Computed values

Cs2S2O8 (P21/c) / HSE06 / calculated direct gap Eg^dir 6.27 eV / calculated electronic band gap Eg with SOC included 6.27 eV
Nd4Re2O11 (P42/n) / HSE06 (remark: 4f levels left out) / calculated direct gap Eg^dir 1.66 eV / calculated electronic band gap Eg with SOC included 1.66 eV / calculated minimum direct band gap with spin-orbit coupling 1.68 eV